Crystal  Case  Method  Remark  Minimum Ti–N bond length [Å]  Length of the longest titanium–nitrogen bond [Å]  Ti(surface)-N(adsorbate) bond distance [Å]
bare TiN(100)  surface Ti atom (bonded to 5 N, and to N of the adsorbate; 0.1 Å above the adsorbate-free surface's top heavy atom) beside the adsorbed product of the step HfCp(NMe2)3 → Hf(C5H5)(NMe2)2* + NMe2*, coverage 0.86 per nm²  r2SCAN+rVV10  the program warned about the relaxation's electronic state; the product may have lower forms  2.10  2.28  2.01